First-principles data

gaseous IF6, name: iodine hexafluoride | binary-encounter-Bethe (BEB) theory on G0W0 levels//ωB97X-D3(BJ) (remark: not checked against measurements) | electron energy at the ionization cross section maximum 115 eV
hydroxylated α-cristobalite SiO2(101) (single silanols, 4.9 OH/nm²), reaction O-H* + InEt3 → O-InEt2* + C2H6 (first ligand exchange), simulation box cross-sectional area: 1.63 nm2 | r2SCAN+rVV10 | ΔZPE (adsorbed reactants → transition state) -0.10 eV | zero-point energy correction to the transition-state energy relative to the separated reactants -0.07 eV | ΔZPE of adsorption prior to reaction 0.03 eV | ΔZPE (separated reactants → separated products) 0.04 eV
reaction TiCl2* + H* → TiCl* + HCl* on the Si/Ti-terminated Ti5Si3(0001) surface | RPBE//rev-vdW-DF2 (remark: this method puts whole depositions too far uphill; the program warned about an electronic state) | energy change of the surface reaction, each species adsorbed on its own 2.97 eV
amorphous oxide with a metal composition of In:Ga:Zn = 3:2:1, O atom (bonded to 2 Ga and 1 Zn; 2.89 Å from the defect) at interstitial H (charge -1; as a hydroxyl; nearest metals Ga at 2.5 Å, In at 2.7 Å, In at 2.9 Å, In at 2.9 Å and In at 3.0 Å) | r2SCAN (remark: such values missed their lab check; a learned potential made the glass; it may ionize in a larger cell; metals trap two of the electrons, and in HSE06 such forms are almost never as stable as charge +1; includes a lasting rearrangement of the glass) | C_Q(¹⁷O) 5.63 MHz | η (EFG) 0.43
CH3CH2OH on I-precovered Mo(110) (5.3 I/nm²), slab area 1.12 × 10⁻¹⁴ cm² per cell | rev-vdW-DF2 (remark: the layer rearranges into a higher form than its reference, and a lower one may exist) | closest O(ads)–Mo(surf) contact 2.23 Å | C–H bond distance in the adsorbate 1.10 Å | d(C–C) in the adsorbate 1.51 Å | C–O bond distance in the adsorbate 1.45 Å | O–H bond distance in the adsorbate 0.98 Å
MgO (Fm-3m), As on O's site, charge -1 | HSE06 (partly with r2SCAN force constants) + T-matrix (remark: not checked against measurements; the defect's scattering is probably a little low; a charged defect's resonance can depend on the cell's size) | minimum resonant phonon-scattering frequency, sharp or broad, from the phase shifts δ(ω) 4.6 THz
ZnInGaO4 (R3m), Ir on Zn's site, ordered model, charge +3, no free-carrier scattering, averaged over directions | HSE06 (partly with r2SCAN force constants) + T-matrix and Boltzmann transport (remark: the same calculation in r2SCAN missed its lab check on dopants that give free carriers; the defect's scattering is probably a little low; the real, disordered material conducts heat much less well) | defect concentration for a 10% reduction in lattice thermal conductivity at 300 K 1.5e+19 per cm³ | defect concentration for a 50% reduction in lattice thermal conductivity at 300 K 3.1e+20 per cm³
the reaction Rh(hfac)(CO)2(g) + 7/4 O3(g) → Rh(s) + 5/4 CF4(g) + 23/4 CO(g) + 7/4 O2(g) + HF(g), hfac: hexafluoroacetylacetonate | ωB97M-V with measured sublimation enthalpies (remark: this method missed its lab check) | enthalpy change of the reaction at 298 K -5.57 eV
surface dissociation step H2(ad) → 2 H(ad) on iridium(211) with a pre-existing oxygen coverage of 9.1 atoms per nm², slab area 1.09 × 10⁻¹⁴ cm² per cell | harmonic transition-state theory on RPBE//rev-vdW-DF2 (remark: a pose with a barely broken bond is lower; an adsorbed state may be short-lived; the layer has a lower arrangement that the search missed; the search may have missed a lower arrangement of the layer; the saddle is mainly another motion than the bond's breaking) | lg(k_fwd/s⁻¹) at 200 °C 7.8 | lg(k_fwd/s⁻¹) at 300 °C 8.5 | lg(k_fwd/s⁻¹) at 400 °C 8.9
3C-silicon carbide, point defect Mn_Si, total magnetization (μB): 3 for q = 0, 4 for q = -1 | HSE06 (remark: such values missed their lab check) | E_rel (q = 0, from the q = -1 geometry) 0.33 eV | Huang–Rhys factor on the q = 0 potential energy surface, starting from the q = -1 structure 5.0 | ħΩ (charge 0, 0/-1 configuration coordinate) 58 meV | E_rel (q = -1, from the q = 0 geometry) 0.37 eV | Huang–Rhys factor on the q = -1 potential energy surface, starting from the q = 0 structure 5.4 | ħΩ (charge -1, 0/-1 configuration coordinate) 61 meV
amorphous oxide with a metal composition of In:Ga:Zn = 1:4:1, Ga atom (bonded to 4 O; 3.09 Å from the defect) at an O vacancy holding one H (charge +1; as H on metal; the missing O was bonded to 1 In, 1 Ga and 2 Zn; nearest metals Zn at 1.9 Å, Zn at 1.9 Å, In at 2.2 Å, Ga at 2.5 Å and Ga at 3.6 Å) | r2SCAN (remark: not checked against measurements; a learned potential made the glass; without the cell's charged background, about 0.2 eV higher per unit of positive charge; with the core hole its sign may differ) | initial-state chemical shift of the Ga 1s binding energy from its mean in the defect-free film 0.06 eV | Ga 1s binding energy shift in the initial-state approximation, relative to the same atom without the defect 0.09 eV
Si(100)-(2×1):H,NH2 (one of each per dimer, NH2 at the same end of every dimer in a row), band of the Si-N stretch of NH bonded to Hf and Si (one mode per cell) at the reacting site after the step N-H* + HfCl4 → N-HfCl3* + HCl, computational cell 1.2 nm² in area | rev-vdW-DF2 (remark: not checked against measurements; the product may have lower forms) | out-of-plane IR intensity per cell 68 km/mol